Simulation summary

| formula | space group | system | method | remark | result |
|---|---|---|---|---|---|
| the gas-phase dissociative ionization e⁻ + Co(CO)(NO)(CNMe) → Co(CO)(CNMe) + NO⁺ + 2 e⁻ | - | CNMe: methyl isocyanide | r2SCAN-D4//ωB97X-D3(BJ) | not checked against measurements; the double hybrid and the other functionals disagree | thermochemical threshold Eth(0 K) 11.94 eV |
| formation of adsorbed cyclopentadiene and H* from cyclo[CH₂CH₂CHCHCH]* on Mo(110) | - | - | rev-vdW-DF2 | not checked against measurements | reaction energy with each species adsorbed separately -0.62 eV |
| wurtzite AlN with Sc on 41.7% of the cation sites | - | (0001) film at -1% biaxial strain, one quasi-random Al28Sc20N48 cell | r²SCAN | the same calculation in r2SCAN+rVV10 missed its lab check | in-plane optical dielectric constant (perpendicular to c) 5.10; extraordinary component of the high-frequency dielectric tensor, E ∥ c 5.34 |
| bare Ru(0001) slab | - | surface Ru atom (bonded to 9 Ru, and to C and O of the adsorbate; 0.1 Å above the adsorbate-free surface's top heavy atom) beside intact adsorbed MeCHO, coverage 0.99 per nm² | r2SCAN ΔSCF on r2SCAN+rVV10 geometries | at best metastable, as a reacted form is lower | Ru 3d5/2 core-level binding energy relative to EF (calibrated against one experimental peak) 279.78 eV; Ru 3d5/2 CLS relative to the substrate component -0.21 eV; Ru 3d5/2 BE shift from the substrate line (initial-state part only) -0.15 eV; final-state contribution to the Ru 3d5/2 core-level shift relative to the substrate peak -0.06 eV |
| amorphous SiO₂ surface with an OH density of 4.1 nm⁻² | - | reaction O-H* + benzaldehyde → O-(benzaldehyde·H)*, 1.45 nm² cell, gas at 10 Pa | transition-state theory on r2SCAN+rVV10 | this method missed its lab check on sticking probabilities; one patch of a glass that a learned potential made; the slab has a lower form | Arrhenius activation energy at 250 °C, relative to the adsorbed state 1.49 eV; log10 of the attempt frequency for reaction from the adsorbed state in s⁻¹ at 250 °C 12.9; log10[k(250 °C)/s⁻¹] for the adsorbed precursor state reacting -1.4; log10 of the reverse rate constant in s⁻¹ at 250 °C 3.7; log10 of the forward rate per site in s⁻¹ at 250 °C, ignoring the reverse reaction -3.7 |
| cubic calcium fluoride | #225 | O on the F site, in its lowest form at each charge | DD-r2SCAN | not checked against measurements | (0/-) defect level above the top of the valence band 6.91 eV; pressure coefficient of ε(0/-1) − EV 20 meV/GPa; d(EC − ET)/dp, 0/-1 level 51 meV/GPa |
| amorphous multicomponent oxide with In, Ga and Zn cations in a mole ratio of 2:1:1 | - | O atom (bonded to 3 In; 3.85 Å from the defect) at an O vacancy (charge 0; the missing O was bonded to 2 In and 1 Ga; nearest metals In at 1.6 Å, In at 1.8 Å, In at 2.7 Å, Ga at 2.8 Å and Ga at 3.4 Å) | r²SCAN | such values missed their lab check; a learned potential made the glass | C_Q(¹⁷O) 3.56 MHz; asymmetry ηQ of the quadrupole coupling tensor 0.82 |
| free-standing (100) slab of nonpolar orthorhombic (Pbcn) ZrO₂ with 8 cation layers | - | indexed on a 5.0 × 5.6 × 5.2 Å cell, bare | one-shot HSE06 on r2SCAN+rVV10 orbitals and geometries | this method missed its lab check; the Pbcn crystal isn't quite a minimum; it may have no barrier to the lower form; only metastable; the k-mesh can miss a band edge | bulk-referenced ionization potential (average of the two surfaces) 8.80 eV |
| rutile TiO₂ supercell (8 formula units) containing 1 interstitial H plus 1 La substituting for Ti | - | lowest arrangement found, stress-free, space group P1, the ideal rutile cell's axes a ≤ b | LDA | not checked against measurements; the rutile cell is partly reconstructed | lattice parameter a 4.864 angstrom; b-axis lattice constant 4.940 angstrom; lattice parameter c 2.951 angstrom; cell volume per formula unit 35.01 Å³; maximum lattice angle deviation from 90° 9.1 ° |
| gaseous SiHBrI2⁺ | - | doublet, rearranged, cation of: bromodiiodosilane | ωB97X-D3(BJ) | - | Si–H distance 1.463 angstrom; Si–Br distance 2.136 angstrom; Si-I distance (min.) 2.438 angstrom |
| beta-silicon nitride | - | Au on the Si site, charge 0, spin 1/2, about C1 symmetry | PBEsol on HSE06 geometries | the ground state is unsure | total net spin on gold atoms 0.26 electrons; total net spin on nitrogen atoms 0.69 electrons; total net spin on silicon atoms 0.05 electrons |
| Si substituting for Ni at the Σ5 (310)[001] symmetric tilt grain boundary in CsCl-type NiAl | - | 3.86 solute atoms per nm² | r²SCAN | the solute changed the boundary's structure | min. Si-Ni interatomic distance, d_min 2.28 angstrom; min. Si-Al interatomic distance, d_min 2.41 angstrom; expansion normal to the boundary relative to the clean boundary 0.20 angstrom |
| H-covered Si(001)-2×1 with unrebonded SB steps | - | reaction H* + H* → H2(g) (recombinative desorption) at two neighbouring atoms of a step's edge (Si-H and Ge-H), 4.73 nm² cell | RPBE//r2SCAN+rVV10 | r2SCAN+rVV10 missed its lab check on barriers; a spin crossing wasn't calculated; a state with two lone dangling bonds may have a lower, spin-polarized form; includes a rearrangement after desorption | overall energy barrier including desorption (largest rise from any state to a later one) 1.96 eV |
| N adatom on free-standing monolayer 2H-WS₂ | - | - | rev-vdW-DF2 | the same atoms are lower as another defect; not checked against measurements | binding energy of the free neutral atom to the sheet (positive if bound) 1.26 eV |
| OH-terminated amorphous Al₂O₃ (7.2 OH nm⁻²) | - | Si atom (bonded to 3 Cl and Si, and to O of the surface) of intact adsorbed Si2Cl6, coverage 0.90 per nm² | r2SCAN on r2SCAN+rVV10 geometries | one small patch, and a learned potential made the glass; the surface is metastable, as it has a lower form; a bond of the surface opens | ground-state Bader charge of Si 2.39 e; final-state partial charge on Si from Bader analysis, including the charge of the core hole 1.52 e; adsorbate Bader electron gain in the core-hole state (overstates charge transfer) 0.22 |
| •N≡Ga3 center near the interface of SiO₂ on GaN(11̄00) | - | 0.7 Å into the GaN from interface 2, total charge 0, reaction: N• + H2 → N-H + H | LC-ωPBE + transition-state theory with a kT/h prefactor | one path at one site in one model; not checked against measurements | log10 of the zero-point-energy-corrected forward reaction frequency in Hz (s⁻¹) at 125 °C 9.4; log10 of the zero-point-energy-corrected forward reaction frequency in Hz (s⁻¹) at 400 °C 11.1; log10(k_reverse [s⁻¹]) at 125 °C, incl. ZPE 3.0; log10(k_reverse [s⁻¹]) at 400 °C, incl. ZPE 7.3 |
| H2O2 adsorbed on hydroxylated monoclinic HfO2(-111), with 2.3 terminal OH and 2.3 bridging OH per nm² | - | coverage 0.76 per nm², intact | RPBE-D3//r2SCAN+rVV10 | not checked against measurements | electronic adsorption energy ΔE_ads, exothermic negative -1.26 eV |
| fluorinated rutile SnO2(110), with 4.7 terminal F and 4.7 bridging F per nm², after replacing 3.1 O per nm² by 2 F each | - | 1.29 nm² cell | r2SCAN+rVV10 | a rebuilt layer, which a real surface needn't reach; from a provisional projection; sensitive to the slab's thickness | mean fluorine–tin ICOHP for added fluorine that is 2-fold coordinated by tin and sits over 0.6 Å below at least one of those atoms -3.80 eV; average order of the F–Sn bonds as given by ICOBI for introduced fluorine (coordinated by 2 Sn, at least one exceeding its height by more than 0.6 Å) 0.33 |
| proton bound to O at the 180° domain wall on (100) in tetragonal PbTiO3 | - | with a and b clamped to SrTiO3, charge +1, defect at (0.5, 0, 0.5) of the non-polar parent's cell, one defect per 65 Å² of wall, wall moving held flat | PBEsol on r2SCAN+rVV10 geometries | not checked against measurements; uncorrected for its images' field, which can attract the wall | domain-wall step barrier through the defect, easier direction 0.428 eV; barrier to the wall stepping through the defect in the less favourable direction 0.428 eV; maximum cumulative energy rise as the domain wall passes the defect, easier direction 0.548 eV; highest overall energy barrier for domain-wall motion past the defect in the harder direction 0.548 eV |
| bare Ir(111) slab | - | Cl atom (bonded to 3 Ir of the surface; one of 2 alike) of the adsorbed product of the step SiH2Cl* → SiH2* + Cl* (earlier: SiH2Cl2 dissociates at its bond to Cl), coverage 0.98 per nm² | r2SCAN ΔSCF on r2SCAN+rVV10 geometries | not checked against measurements; one H had left the Si atom beforehand, which the equation doesn't show; the product may have lower forms | Cl 2p3/2 BE shift (after adding the work function of the surface without adsorbates, reference: Cl attached to Si in SiH₂Cl₂ vapor) -2.25 eV; ΔBE_initial(Cl 2p3/2) vs. Cl bonded to Si in SiH₂Cl₂(g), with Φ of the adsorbate-free surface added 1.62 eV; Cl 2p3/2 BE shift due to final-state effects, referenced to Cl bound to Si in SiH₂Cl₂ vapor (WF of the adsorbate-free surface added to the BE) -3.87 eV |
| Zn-doped Ta(110) (one substitutional Zn in the topmost layer) | - | - | RPBE on rescaled rev-vdW-DF2 geometries | the same calculation in rev-vdW-DF2 missed its lab check on pure metals | substitution energy of Zn for Ta relative to bulk Zn and bulk Ta -0.31 eV; seg. energy (ref. like site at depth 4.6 Å, negative favors this site) -0.71 eV |
| hydroxylated (111) surface of bixbyite-type Y₂O₃, bearing 3.1 bridging OH groups per square nanometre | - | reaction OH* + EtSH → SEt* + H2O (surface group's replacement), 1.94 nm² cell | r2SCAN+rVV10 | not checked against measurements; the product isn't quite the equation's; the saddle may be that of another motion | transition-state energy relative to the adsorbed state 0.12 eV; TS energy vs. separated reactants -0.72 eV; ΔE‡_rev (adsorbed products) 0.14 eV; overall energy barrier including desorption (largest rise from any state to a later one) 0.61 eV |
| GaN(101̄0) clean surface | - | reaction B(C2H5)3(g) → B(C2H5)2* + C2H5* (dissociative adsorption; B(C2H5)2 goes to the N atom and C2H5 to the Ga atom) at two top atoms that surface each other across a trough (bare Ga and bare N), 1.32 nm² cell | r2SCAN+rVV10 | - | d(B–N) at the TS (bond formed) 1.59 angstrom; d(C–Ga) at the TS (bond formed) 2.19 angstrom; transition-state interatomic distance of the B–C bond broken in the reaction 2.00 angstrom; lower bound on the magnitude of the imaginary frequency at the transition state 355 cm^-1 |
| monoclinic (P21/c) ZrO2 with Al on 12.5% of the cation sites and Ta on 12.5% of the cation sites | - | stress-free, one quasi-random Zr24Al4Ta4O64 cell | r2SCAN+rVV10 | - | effective coordination number of aluminum 5.2; mean bond length around Al 1.926 angstrom; effective coordination number of zirconium 6.5; mean bond length around Zr 2.127 angstrom; effective coordination number of tantalum 6.3; mean bond length around Ta 2.028 angstrom |